MS2 run on ZrSSe [P3m1] (remark: doubtful: it includes the strain energy of another functional's geometry) finished: enthalpy of formation = -1.58 eV atom⁻¹
DFT-HSE06 run on Pd2TaHf3 [P4mm, No. 99] finished: electronic density of states near the Fermi level (within about 0.2 eV) = 0.465 states/eV per atom